r²SCAN molecular dynamics gives a primary knock-on silicon atom in elemental silicon (Fd-3m, #227) (PKA coordinated by 4 Si, 144-atom supercell, 0 K, recoil direction [-1 -0.32 -0.49], 54° from the direction to a bonded neighbor, impact parameter 0.6 Å with the Si atom 4.5 Å ahead) (remark: not checked against measurements; may be too low, as the damage wasn't relaxed; from the kinematics of one head-on collision with a free atom) a kinematic threshold energy Eth of incident Xe ions for any lasting lattice damage of 25.8 eV and an E_min of electrons to transfer Ed (any surviving defect) of 165 keV.